When the reaction [I]* + Hf(NMe2)4 → NMe2* + [I]Hf(NMe2)3 (Hf(NMe2)4 = tetrakis(dimethylamido)hafnium) at a full inhibitor layer of iodoethane (bound by EtI → C2H5* + I*; 1.7 per nm²) on amorphous HfO2 with 6.7 OH per nm² (1.19 nm² cell) is calculated with ωB97M-V//r²SCAN+rVV10 (remark: not checked against measurements; from a constrained structure, not a true saddle; one patch of a glass that a learned potential made; the constraint may raise the top), the transition-state energy (relative to the separated reactants) is -0.68 eV.

We ran r²SCAN+rVV10 on the reaction Si-O + HBr → Si-Br + H-O of one molecule with one Si-O bond in organosilica glass (SiCOH) with Si:CH3 = 3:2 (model composition Si₂₇C₁₈O₄₅H₅₄) (representative scissile bond of 1.61 Å, attacked Si center 4-fold coordinated by O, departing O 2-fold by Si with a bond angle of 145°) (remark: barely checked against measurements; the glass is a bond-switching model; probably about 0.2 eV too low, to judge by coupled cluster on molecules) and found that its transition-state energy (relative to the free gas and the empty glass) is 1.26 eV and its activation barrier (from the molecule's lowest state beside the bond) is 1.69 eV.